Calculated properties

Task: estimate the HISS result for N on S's site in 2H-MoS2 in P63/mmc (net spin 1 μB at charge 0 and 0 μB at charge -1) (remark: this method missed its lab check).
Answer: (1−/0) charge transition level above the VBM 0.26 eV and (1−/0) charge transition level below the CBM 1.06 eV

Q: What does DFT-PBEsol give for O-deficient antipolar orthorhombic (Pbca) Hf0.5Zr0.5O2 with 1.56% of the O sites vacant, uncompensated (in-plane lattice fixed to the polar phase's (001) plane at +2% biaxial strain, most stable orientation of this phase, one Hf16Zr16O63 special quasirandom structure) (remark: not checked against measurements)?
A: The short lattice constant of the pseudocubic cell is 4.924 angstrom, the intermediate pseudo-cubic cell parameter is 5.135 angstrom and the largest of the three pseudocubic cell lengths is 5.345 angstrom.

Q: What does DFT-r2SCAN give for an O atom (bonded to 3 In; 2.75 Å from the defect) at an O vacancy holding two H (charge +2; as one H on metal and a hydroxyl; the missing O was bonded to 4 In; nearest metals In at 2.2 Å, In at 2.2 Å, In at 2.2 Å, In at 2.7 Å and In at 3.8 Å) in a-InGaO (In:Ga = 3:1) (remark: not checked against measurements; a learned potential made the glass; without the cell's charged background, about 0.2 eV higher per unit of positive charge; with the core hole its sign may differ)?
A: The O 1s XPS binding energy shift (initial-state approximation) referenced to the mean of all O sites in the defect-free film is -0.37 eV and the O 1s binding energy shift without final-state effects, relative to the same atom in the absence of the defect is 0.17 eV.

Task: estimate the DFT-r2SCAN result for a Ga atom (bonded to 5 O at 1.84 to 2.10 Å) in amorphous In-Ga-Zn oxide (In:Ga:Zn = 2:1:2) (defect-free, quenched sample 6) (remark: such values missed their lab check; a learned potential made the glass).
Answer: ⁷¹Ga QCC (C_Q) -21.7 MHz and η (EFG) 0.74

Task: estimate the transition-state theory with Eckart tunneling on PW6B95-D3(BJ)//ωB97X-D3(BJ) result for the ligand exchange Cu(acac)2 + SiCl4 → Cu(acac)Cl + SiCl3OC(CH3)(CHC(CH3)(O)) in the gas phase (acac: acetylacetonate) (remark: not checked against measurements).
Answer: log10 of the high-pressure-limit rate constant (cm³ molecule⁻¹ s⁻¹) at 100 °C -21.5, log10 of the high-pressure-limit rate constant (cm³ molecule⁻¹ s⁻¹) at 200 °C -20.2, log10 of the high-pressure-limit rate constant (cm³ molecule⁻¹ s⁻¹) at 300 °C -19.4 and log10 of the high-pressure-limit rate constant (cm³ molecule⁻¹ s⁻¹) at 400 °C -18.8

Task: estimate the DD-PBE0 on HSE06 geometries result for Al on Zr's site next to F on O's site in monoclinic ZrO2 in P21/c (charge +1, spin 1/2, on the O site with 3 Zr at a mean 2.09 Å, about C1 symmetry, nucleus: O with 4 Zr at 2.15 to 2.32 Å, 2.55 Å from the atom with the most spin) (remark: a lower, rearranged state exists).
Answer: a_iso(¹⁷O) -5.31 MHz, axial component of the ¹⁷O hyperfine tensor, (A∥ − A_iso)/2 -3.91 MHz, ¹⁷O quadrupolar coupling constant CQ -0.86 MHz and Voronoi atomic spin population ρ 0.020 electrons

Task: estimate the r2SCAN+rVV10 result for a polar orthorhombic Hf0.5Zr0.5O2(111) thin film (space group Pca2_1) with rhodium (111) top and bottom electrodes shorted together (6 cation planes thick, ordered alloy, fcc Rh strained to fit the film, abrupt single-domain model, polarization counted from cubic fluorite, with 1/2 O added for each outermost cation at its top interface, polarized toward the top interface) (remark: not checked against measurements; includes any change in the interface's reconstruction).
Answer: uncorrected oxygen incorporation energy at the stoichiometric interface with respect to O2 at 0 K -2.61 eV per O added

Task: estimate the r2SCAN on r2SCAN+rVV10 geometries result for 180° domain wall on (010) in ferroelectric orthorhombic Pca2_1 Hf0.5Zr0.5O2 with Ce substituted for Hf at the wall (tetragonal pattern preserved, polar layers aligned, layered cation ordering alternating along c, charge state 0, defect at (0, 0, 0) in the nonpolar parent cell, one defect per 53 Å² of wall area, wall motion with O remaining inside its cation tetrahedron) (remark: not checked against measurements; the wall slides freely from some places).
Answer: overall energy barrier for the domain wall to pass the defect, easier direction 0.384 eV and maximum cumulative energy rise as the domain wall passes the defect, harder direction 0.405 eV

Q: What does a mean-field microkinetic model on rev-vdW-DF2 (worse than guessing on published processes) give for Mo5Si3 thermal ALD with alternating Mo(C6H6)2 and SiH3Cl pulses, Mo(C6H6)2 first, on Si-terminated Mo5Si3(110) (doses: 10 Pa for 2 s then 100 Pa for 10 s, with 5 s purges) (remark: this model missed its lab check; the model has no sink for the precursor's carbon, so any that stays limits growth; no growth of Mo5Si3, with solid C favoured; that may be false, as this functional puts deposition too far uphill; the lack of growth may be false, as a ligand can't leave in the model)?
A: The net Mo loading per cycle at T = 200 °C is 0.00 atoms/nm² and the net Si loading per cycle at T = 200 °C is 0.00 atoms/nm².

Q: What does ωB97M-V/SMD//B3LYP-D4 give for Si-Ge cleavage by aqueous HF/HCl in a Si(GeH3)(OH)2-GeH3 cluster representing SiGe (with 3 extra water molecules treated explicitly, 1 mol L⁻¹ preassembled etchant, via an associative pathway) (remark: this method missed its lab check; the change with temperature is unreliable; ωB97M-V's barriers for Ge and SiGe are far above those from measured etch rates)?
A: The base-10 logarithm of the per-bond Eyring rate in s⁻¹ at 80 °C and a pre-associated etchant concentration of 1 mol L⁻¹ is 0.9.

Q: What does LDA on r2SCAN+rVV10 geometries give for an M-phase (P21/c) HfO2 (-111) film with 6 layers of metal ions and vacuum on both sides (with 2 H2O taken up on each face, doped with 1 La for Hf and 1 interstitial H per 44 Å² cell, dopants in the outermost cation layer) (remark: not checked against measurements)?
A: The dopant solution energy (H2O and hexagonal La2O3 consumed, monoclinic HfO2 formed) is -0.855 eV per La.

Q: What does PBEsol ΔSCF on r2SCAN+rVV10 geometries give for a Si atom (in C3H9Si; bonded to 3 C, and to O of the surface) of the adsorbed product of the step SiMe3(NMe2) → SiMe3* + NMe2* on bare alpha-quartz SiO2 (0001) with a siloxane (Si–O–Si) bridged termination (surface coverage 0.70 nm⁻²) (remark: its lab check passed, but had no case like this; the product may have lower forms)?
A: The Si 2p3/2 binding energy (referenced to the vacuum level of the adsorbate-free surface, calibrated to one measured line) is 106.42 eV and the Si 2p3/2 binding energy shift relative to the substrate peak is -2.32 eV.

Task: estimate the PBEsol + harmonic transition-state theory on rescaled r2SCAN geometries and vibrations result for He migration by the interstitial mechanism in Pd2Si in P-62m (in the fastest direction, within the (001) plane) (remark: not checked against measurements).
Answer: log₁₀[D(100 °C)/(m² s⁻¹)] -26.9, log₁₀[D(400 °C)/(m² s⁻¹)] -17.7, log₁₀[D(800 °C)/(m² s⁻¹)] -13.4, effective activation energy of diffusivity, −kB d(ln D)/d(1/T), at 400 °C 1.52 eV and log10 D0 (D0 in m²/s, T = 400 °C) -6.3

Q: What does DFT-HSE06 give for C_O-Zr_Hf in ferroelectric orthorhombic HfO2 (charge +1, spin 1/2, on the O site with 4 Hf at a mean 2.18 Å, about C1 symmetry, nucleus: O with 2 Hf at 2.03 to 2.08 Å and 1 Zr at 2.24 Å, 2.56 Å from the atom with the most spin) (remark: the electron may be partly the host's own)?
A: The PAW-sphere p spin population of the atom is 0.029 electrons.

Task: estimate the LAK on r2SCAN geometries result for a Zn atom (bonded to 3 O; to 4 O without the defect; 2.44 Å from the defect) at an O vacancy holding one H (charge +1; as H on metal; the missing O was bonded to 1 Ga and 2 Zn; nearest metals Ga at 1.8 Å, Zn at 1.9 Å, Zn at 2.4 Å, Zn at 3.3 Å and Zn at 3.4 Å) in a-GaZnO (Ga:Zn = 1:2) (remark: such values missed their lab check; a learned potential made the glass).
Answer: nuclear quadrupole coupling constant C_Q of ⁶⁷Zn 58.4 MHz

Task: estimate the r2SCAN+rVV10 with PBEsol's Born charges and ε∞ result for a perovskite (CaTiO3)_8 cell with Zn occupying 1 and Ta occupying 2 of the Ti positions (most stable configuration found, fully relaxed, P1 symmetry, pseudocubic a ≤ b ≤ c, clamped single-domain values at 0 K) (remark: this method missed its lab check; the cell is polar, so this may be a frozen ferroelectric's response; r2SCAN+rVV10 overestimates undoped CaTiO3's permittivity).
Answer: mean static dielectric constant ε0 123, static relative permittivity along the a axis 139, static relative permittivity along the b axis 172 and zero-frequency relative permittivity for E ∥ c 58.5

Q: What does DFT-HSE06 give for the point defect Sr_Al in wurtzite AlN (total magnetization (μB): 2 for q = +1, 1 for q = 0)?
A: The (0/1+) charge transition level above the VBM is 0.73 eV and the (0/1+) charge transition level below the CBM is 4.86 eV.

Q: What does transition-state theory with Eckart tunneling on PW6B95-D3(BJ)//ωB97X-D3(BJ) give for gas-phase ligand exchange between RhF6 and SiCl4 to form RhClF5 and SiCl3F (remark: not checked against measurements; in ωB97M-V at 300 °C it's limited by collisions, so only an upper bound; overstated, as the saddle lies below the reactants; a second search found a slower path, over a saddle)?
A: The log10 of the high-pressure-limit rate constant (cm³ molecule⁻¹ s⁻¹) at 100 °C is -9.6, the log10 of the high-pressure-limit rate constant (cm³ molecule⁻¹ s⁻¹) at 200 °C is -9.6, the log10 of the high-pressure-limit rate constant (cm³ molecule⁻¹ s⁻¹) at 300 °C is -9.7 and the log10 of the high-pressure-limit rate constant (cm³ molecule⁻¹ s⁻¹) at 400 °C is -10.0.

Q: What does r2SCAN molecular dynamics give for a primary knock-on nitrogen atom in Si2N2O (sinoite-type, c < b < a setting, 3-coordinated by Si, 200-atom cell, T = 0 K, PKA direction ~3° from [001], 63° from the closest bond direction, passing 0.2 Å from the N atom 4.8 Å ahead) (remark: not checked against measurements)?
A: The stored energy of the relaxed damage for a recoil energy of 61.6 eV is 7.96 eV.

Q: What does r2SCAN on HSE06 geometries give for Mg_B-O_N in hexagonal BN (at the measured lattice, charge -1, spin 1/2, about Cs symmetry, nucleus: N with 3 B at 1.45 to 1.50 Å, 4.05 Å from the atom with the most spin, mean of 2 alike)?
A: The ¹⁴N nuclear quadrupole coupling constant is 0.47 MHz and the Voronoi atomic spin population ρ is 0.003 electrons.

Task: estimate the rev-vdW-DF2//r2SCAN+rVV10 result for the reaction O-H* + In(acac)3 → O-In(acac)2* + Hacac (first ligand exchange) on hydroxylated wurtzite ZnO(0001) (5.6 bridging OH nm⁻²) (surface cell area 1.08 nm²) (remark: r2SCAN+rVV10 missed its lab check on barriers; a higher saddle may lie on the way; the polar slab has an unscreened field).
Answer: overall activation energy, largest rise from any state to a later one, with desorption included 1.65 eV

Q: What does r2SCAN+rVV10 give for a 5-atom Sb cluster on TiN(111), with a full layer of O in the places of the next N (unreacted with the surface) (remark: this method missed its lab check; an idealized termination; the flat form isn't level)?
A: The E(heaped or upright) − E(flat-lying) is -1.67 eV.

Task: estimate the DFT-r2SCAN result for Vac_Zr-H_i in zircon (ZrSiO4) (charge -1, atom: O with 1 H at 0.98 Å, 1 Si at 1.64 Å and 1 Zr at 2.31 Å, 1.0 Å from the defect).
Answer: O Bader charge q (ground state) -1.50 e and shift in the QTAIM atomic charge of O from its value in the defect-free crystal -0.02 e

Q: What does LAK on r2SCAN geometries give for an O atom (bonded to 1 In and 3 Ga; 3.78 Å from the defect) at interstitial H (charge +1; as a hydroxyl; nearest metals Ga at 2.3 Å, In at 2.4 Å, Ga at 2.5 Å, In at 2.7 Å and Ga at 2.8 Å) in a-InGaO (In:Ga = 1:5) (remark: such values missed their lab check; a learned potential made the glass; the sign means little, as η is near 1)?
A: The ¹⁷O quadrupole coupling constant (C_Q) is 2.37 MHz.